Computed values

At the HSE06 level, a 2D slab of ordered MoSSe0.5Te0.5 (biaxial in-plane strain ε = +1.6%) shows a share of 589 nm light that the free film absorbs of 4.460 % and a share of 193 nm light that the free film absorbs of 14.53 %.